First-principles data

diffusion of the Si self-interstitial along the (101) twin boundary in MnP-type NiSi by PBEsol (remark: not checked against measurements; the defect's lowest form includes an antisite, and might come apart) -> segregation energy relative to the same defect in bulk NiSi (negative = favourable) -3.03 eV